DFT results

Q: What does GGA-PBEsol give for MnCoPt3Ni3 intermetallic (Pmmm, #47) (m/n superlattice, m = 2, n = 2)?
A: The average distance from Co to its 12 nearest neighbors is 2.596 Å.